Calculated properties

We ran r2SCAN+rVV10 with HSE06 band edges on a tetragonal NbP(101) contact to monoclinic As2Se3(010) (remark: this method failed a lab check: a barrier's change between two metals on one substrate) and found that its electron barrier height is 1.16 eV and its hole barrier height is 0.803 eV.
We ran r2SCAN+rVV10 with HSE06 band edges on an antiperovskite Ti3AlN(100) contact to tetragonal AlInAs2(001) [zincblende (100)] (remark: this method failed a lab check: a barrier's change between two metals on one substrate) and found that its electron barrier height is 0.842 eV and its hole barrier height is 0.556 eV.
When Im-3m Na(110) on Pmc21 AlGaN2(100) [wurtzite (11-20)] is calculated with r2SCAN+rVV10 with HSE06 band edges (remark: this method failed a lab check: a barrier's change between two metals on one substrate), the electron barrier height is 1.53 eV and the hole barrier height is 2.86 eV.
We ran r2SCAN+rVV10 with HSE06 band edges on Os(0001) deposited on LaAlO3(10−10) and found that its electron barrier height is 2.18 eV.